Simulation summary

monoclinic Fr2Li3Cl5 (space group C2/m) by HSE => mean distance from the Li site to its first shell of neighbours 2.617 Å